With rev-vdW-DF2, we obtain for SiH3SiHSiH3 adsorbed on an IrSi(011) slab (axes b < a < c), Si-terminated and precovered with 5.1 F per nm² (1.57 nm² cell) (remark: this method missed its lab check on clean surfaces; a bond is so stretched that an adsorbate may be little more than its pieces; an adsorbed state may be short-lived) a formation energy (against SiH4(g) and H2(g)) of -2.10 eV.
With RPBE//rev-vdW-DF2, we obtain for IrCl* on N-precovered Ir(111), 3.9 N nm⁻² (1.03 nm² cell) (remark: the same calculation in rev-vdW-DF2 missed its lab check on clean surfaces) a formation energy (against Ir(s), HCl(g) and H2(g)) of 0.65 eV and a change in adsorption energy from the clean surface (positive if weaker) of 0.55 eV.
With rev-vdW-DF2, we obtain for cyclo[C(CHCH2)CH(O)CHCHCH] adsorbed on Rh(100) (remark: this method missed its lab check) a formation energy (against CH4(g), H2O(g) and H2(g)) of 5.74 eV.
Calculations on H interstitial near the interface of SiO2 on both c-plane faces of 4H-SiC (model no. 3) (0.1 Å into the amorphous SiO2 from interface 2, the C face, (000-1), of 4H-SiC against SiO2, bonded to 1 C at charge +1, bonded to 1 Si at charge -1, Fermi level at the VBM of 4H-SiC, against H2 molecules) with HSE06 (remark: one site in one model; its depth differs with its charge; not checked against measurements) yield a formation energy (charge -1) of 3.80 eV.
Calculations on a Si monovacancy near the interface between Si2N2O and Si(001) (3.5 Å into the Si from interface 1, at a site bonded to 4 Si, Fermi level at the VBM of Si, against Si) with HISS (remark: one site in one model; a nearby site is lower; a lower state of another sort isn't counted; a broken-symmetry spin state; not checked against measurements) yield a formation energy (charge +2) of 4.46 eV and a formation energy (charge -1) of 5.48 eV.
With r2SCAN, we obtain for substitutional W on an Ga site near the amorphous Al2O3/amorphous InGa3Zn2O8 interface (0.6 Å into the amorphous InGa3Zn2O8 from interface 1, at a site bonded to 4 O, Fermi level at the VBM of amorphous InGa3Zn2O8, against bcc W and α-Ga) (remark: one site in one model; includes a wider rearrangement of the stack; not checked against measurements) a formation energy (charge +1) of -1.14 eV.
Calculations on adsorbed Ru(CO)2 on Al/Ru-terminated RuAl(110) with optB88-vdW//rev-vdW-DF2 (remark: the same calculation in rev-vdW-DF2 missed its lab check) yield a formation energy (against Ru(s), CH4(g), H2O(g) and H2(g)) of 2.55 eV.
Calculations on HCO adsorbed on Ru(0001) precovered with 1.3 cod per nm² (1.59 nm² cell, cod: 1,5-cyclooctadiene) with r2SCAN+rVV10//rev-vdW-DF2 (remark: the same calculation in rev-vdW-DF2 missed its lab check on clean surfaces) yield a formation energy (against CH4(g), H2O(g) and H2(g)) of 1.26 eV.
With HSE06, we obtain for a substitutional chlorine impurity (Cl_O) in an amorphous oxide of Ga and Zn in the atomic ratio 5:1 (at an O site originally bonded to Ga at 1.85 Å, Ga at 1.85 Å, Ga at 1.89 Å, Fermi level at the conduction band minimum, against ½Cl2 and ½O2) (remark: a learned potential made the glass; not checked against measurements; one site in one model; a lower form of another sort isn't counted) a formation energy (charge +1) of 3.84 eV.
With HISS, we obtain for interstitial H near the Si(111)/Si3N4 interface (5.4 Å into the amorphous Si3N4 from interface 1, bonded to 1 N at charge +1, bonded to 1 Si at charge -1, Fermi level at the VBM of Si, against H2 molecules) (remark: one site in one model; its depth differs with its charge; not checked against measurements) a formation energy (charge -1) of 2.23 eV.
Calculations on a Si monovacancy near the interface between HfO2 and Si(001) (4.6 Å into the Si from interface 2, the lower (001) face of Si against HfO2, at a site bonded to 4 Si, Fermi level at the VBM of Si, against Si) with HISS (remark: one site in one model; the defect moves or rebonds away from this site; not converged with the cell's size; not checked against measurements) yield a formation energy (charge -2) of 6.39 eV.
Calculations on adsorbed HfNF2 on Hf/N-terminated HfN(100) with rev-vdW-DF2 (remark: this method missed its lab check) yield a formation energy (against Hf(s), HF(g), NH3(g) and H2(g)) of -5.23 eV.